- Ca6Pd5Au [Immm]: r²SCAN 4d-projected electron count per Pd site in the occupied bands 9.7, palladium 4d band centre (filled states only, Fermi level at zero) -2.67 eV, 5d-projected electron count per Au site in the occupied bands 9.8, gold 5d band centre (filled states only, Fermi level at zero) -4.82 eV